First-principles data

[HSE] orthorhombic magnesium orthovanadate (Mg3V2O8) (space group Cmce, #64): ΔEf = -2.68 eV per atom
[r²SCAN] AgSe6Br2 (space group P-1), (011) surface: E_surf = 0.09 J/m^2
[HSE06, with r²SCAN's spin-orbit correction] orthorhombic LiGe2N3 (space group Cmc21, #36): theoretical bandgap of the photodiode absorber = 4.43 eV
[HSE] orthorhombic MgSiAsP (space group I212121, #24): theoretical smallest direct band-gap energy Eg,dir = 1.89 eV, crystal density = 2.98 g cm⁻³, formation energy with respect to competing phases = 6 meV atom⁻¹
[r²SCAN+rVV10] monoclinic ZnSnSbP (space group Cc, #9): bulk modulus K = 61 GPa
[r²SCAN, intrinsic part, bands filled at 300 K] trigonal discandium carbide (Sc2C) (space group P-3m1, #164) (remark: without its moments): unconventional spin Hall conductivity (r²SCAN, spin polarisation along the spin flow) = 15 ħ/e S/cm, intrinsic spin Hall conductivity calculated with r²SCAN = -15 ħ/e S/cm
[r²SCAN] orthorhombic Hf2Sn (210) surface (space group Pnma, #62): E_surf = 1.52 J/m^2
[HSE] orthorhombic CaNb3O6 (space group Immm, #71): theoretical band gap = 0.50 eV
[HSE] tetragonal CuIn3P2Te2 (space group P-4m2, #115): volume per atom = 28.0 Å³ per atom
[r²SCAN] Cu3Au-type Ni3In (111) surface: vacuum work function = 4.61 eV
[Boltzmann equation in r²SCAN] tetragonal CuMg30AlO32 (space group P4/mmm, #123): highest-to-lowest directional ratio of lattice thermal conductivity κl at 300 K obtained by solving the BTE with r2SCAN force constants = 1.07, κ_lat along the lowest-conductivity axis (T = 300 K, BTE, r²SCAN) = 20.13 W m-1 K-1, average relative linewidth ⟨Γ/ω⟩ at 300 K from the r2SCAN phonon Boltzmann equation = 0.91 %, directionally averaged lattice thermal conductivity κL at 300 K from the r2SCAN phonon BTE = 21.12 W m-1 K-1, r²SCAN κl,avg at T = 300 K and grain size d = 20 nm = 7.65 W m-1 K-1
[r²SCAN] alpha-yttrium trialuminide (10-11) surface: E_surf = 1.38 J/m^2
[G0W0@r²SCAN] trigonal Co2Al3 (space group P-3m1, #164): G0W0 electron lifetime at 2 eV = 4.0 fs, G0W0 electron inelastic scattering length at 2 eV = 3.03 nm, G0W0 electron inelastic scattering length at 5 eV = 2.0 nm, hot-hole lifetime at 2 eV (G0W0) = 1.8 fs, G0W0 hole inelastic mean free path at 2 eV = 0.3 nm
[r²SCANh] HgCd4Te5 (space group I-4): ΔEf = -0.54 eV per atom
[r²SCAN+rVV10] rhombohedral In2Te2S (space group R3m, #160): shear modulus G = 11 GPa, Young's modulus = 29 GPa
[r²SCAN] orthorhombic ErCd4 (100) surface (space group Imma, #74): vacuum work function = 3.92 eV
[r²SCAN with the coupling to phonons] Zr3AlN (space group Cmcm): electronic heat capacity coefficient calculated with r2SCAN, after any correction for spin-orbit interaction = 8.50 mJ/(mol K²)
[r²SCAN+U] alpha-copper(II) orthovanadate: thermal-conductivity-weighted median phonon mean free path Λ50 at 300 K (Boltzmann transport, r2SCAN with Hubbard U) = 5.2 nm, four-phonon contribution to the total scattering rate of heat-carrying phonons at 300 K (BTE, r2SCAN+U) = 25.0 %, ratio of polycrystalline (50 nm grains) to single-crystal lattice thermal conductivity at 300 K in r2SCAN+U = 81.8 %
[r²SCAN] tetragonal Ag2MgSiTe4 (space group I-4, #82): crystal density = 5.17 g cm⁻³, formation energy with respect to competing phases = 6 meV atom⁻¹, cohesion energy = 2.99 eV per atom
[r²SCAN] tetragonal Pd4Se (space group P-421c, #114): shear modulus G = 39 GPa, Young's modulus = 108 GPa
[r²SCAN] tetragonal CeCoAl4Si2 (space group P4/mmm, #123) (remark: the magnetic order is undecided): net magnetic moment μ = 0.00 Bohr magnetons per atom
[HSE] monoclinic K3BAs2 (space group C2/c, #15): theoretical smallest direct band-gap energy Eg,dir = 2.40 eV
[HSE] monoclinic ZrTaO4 (space group C2/m, #12): theoretical smallest direct band-gap energy Eg,dir = 1.17 eV, crystal density = 7.63 g cm⁻³, formation energy with respect to competing phases = 93 meV atom⁻¹
[r²SCAN] LiHf3Si3 (space group C2/m): bulk modulus K = 136 GPa